Relaxed structures from a DFT study of C on O's site next to Mg on Hf's site in HfO2 (P21/c); on the O site with 3 Hf at a mean 2.08 Å

They can include metastable forms, forms that only their symmetry keeps from distorting, and reference structures, such as a clean host or a free molecule. Many lattices were held, and may come from another functional. Learned potentials proposed many of the starting structures, and made any amorphous part.

A supercell with the defect (1 C, 47 Hf, 1 Mg and 95 O atoms, charge +1, net moment 1 μB), relaxed in HSE06:
144
Lattice="-4.2489 10.3633 -5.2169 4.2489 10.3633 5.2169 11.0918 -5.1816 -5.2374" pbc="T T T"
Hf 7.702 5.383 -8.871
O 6.15 6.528 -7.956
O 6.644 9.037 -7.754
O 6.678 3.903 -7.746
O 8.536 11.147 -7.172
O 3.377 6.071 -7.071
O 8.45 0.87 -7.035
O 8.473 6.049 -7.046
Hf 5.07 10.137 -6.757
Hf 5.066 4.982 -6.749
Hf 7.302 2.395 -6.307
Hf 2.186 7.545 -6.309
Hf 7.313 7.577 -6.33
O 8.971 -1.739 -6.063
O 9.033 3.465 -6.075
O 9.049 8.65 -6.096
O 3.868 3.526 -5.96
O 3.898 8.646 -6.013
O -1.2 8.654 -6.02
O 10.843 1.28 -5.367
O 5.755 11.606 -5.36
O 10.949 -3.933 -5.339
O 5.736 1.261 -5.34
O 0.617 6.445 -5.329
O 5.749 6.436 -5.344
O 10.847 6.443 -5.338
O 0.687 11.582 -5.342
O 10.869 11.6 -5.348
O 6.21 3.925 -5.124
O 1.118 9.08 -5.1
O 6.219 9.095 -5.126
O 2.981 6.815 -4.465
O 8.086 12.019 -4.506
O 8.049 1.726 -4.443
O 8.048 6.917 -4.448
O 2.948 12.08 -4.419
Hf 9.718 -2.371 -4.159
Hf 9.759 2.827 -4.174
Hf 9.764 7.984 -4.155
O -2.283 12.629 -4.246
Hf 9.749 13.169 -4.161
Hf 4.645 2.804 -4.126
Hf -0.457 7.994 -4.138
Hf 4.659 7.968 -4.149
Hf 4.661 13.164 -4.148
Mg 0.015 13.007 -4.048
Hf 11.899 0.225 -3.786
Hf 6.863 0.223 -3.707
Hf 1.763 5.391 -3.681
Hf 6.883 5.4 -3.709
Hf 11.987 5.39 -3.708
Hf 1.793 10.554 -3.687
Hf 6.877 10.569 -3.711
Hf 11.978 10.586 -3.697
Hf 6.858 15.746 -3.711
O -1.601 9.621 -3.494
O 8.569 -0.885 -3.423
O 8.595 4.321 -3.438
O 3.481 9.442 -3.394
O 8.59 9.483 -3.423
O 8.572 14.63 -3.404
O 3.474 14.666 -3.417
O 3.377 4.149 -3.216
O 10.414 1.333 -2.754
O 5.307 1.338 -2.731
O 0.196 6.49 -2.731
O 5.293 6.483 -2.715
O 10.425 6.517 -2.74
O 0.29 11.634 -2.656
O 5.322 11.686 -2.74
O 10.417 11.736 -2.737
O 5.307 16.879 -2.727
O 5.779 -1.329 -2.496
O 0.639 3.837 -2.502
O 10.9 3.832 -2.523
O 5.783 3.857 -2.526
O 0.656 8.994 -2.507
O 5.804 9.009 -2.506
O 10.885 9.039 -2.509
O 0.642 14.249 -2.473
O 5.781 14.207 -2.506
O 2.545 6.113 -1.862
O 7.642 11.276 -1.852
O 7.624 0.873 -1.834
O 12.734 6.038 -1.825
O 7.628 6.063 -1.829
O 2.564 11.241 -1.807
O 2.494 16.417 -1.807
O 2.526 0.978 -1.733
Hf 4.242 -0.202 -1.504
Hf -0.945 4.972 -1.546
Hf 4.254 5 -1.499
Hf 9.341 4.952 -1.539
Hf 4.238 10.136 -1.524
Hf -0.866 10.182 -1.542
Hf 9.331 10.154 -1.538
Hf -0.814 15.347 -1.462
Hf 4.214 15.33 -1.534
Hf 11.574 2.326 -1.137
Hf 1.243 2.407 -1.129
Hf 6.449 2.381 -1.094
Hf 11.528 7.543 -1.106
Hf 1.338 7.552 -1.097
Hf 6.462 7.557 -1.081
Hf 1.332 12.718 -1.09
Hf 6.441 12.738 -1.086
Hf 1.352 17.93 -1.082
O 13.279 3.424 -0.843
O 8.175 3.457 -0.815
O 3.038 8.655 -0.777
O 8.147 8.672 -0.788
O 3.04 13.826 -0.809
O 2.754 3.806 -0.393
O 9.969 6.421 -0.119
O 4.882 6.461 -0.109
O 4.887 11.624 -0.114
O 5.384 3.943 0.038
O 10.496 3.897 0.086
O 0.079 3.961 0.053
O 0.249 9.114 0.106
O 5.357 9.117 0.126
O 10.458 9.099 0.108
O 0.241 14.289 0.135
O 5.347 14.29 0.111
O 0.218 19.47 0.126
O 2.107 6.808 0.76
O 7.182 6.9 0.804
O 12.301 6.859 0.759
O 7.2 12.046 0.779
O 2.074 12.067 0.792
O 2.052 17.303 0.826
C 2.345 3.623 0.965
Hf 3.787 7.98 1.078
Hf 8.889 7.999 1.091
Hf 3.774 13.17 1.057
Hf 5.999 5.374 1.509
Hf 6.011 10.583 1.531
O 2.606 9.464 1.822
O 7.71 9.504 1.84
O 2.597 14.681 1.79
O 4.421 6.495 2.488
O 4.436 11.693 2.496
O 4.928 9.028 2.733
Hf 3.348 10.125 3.687
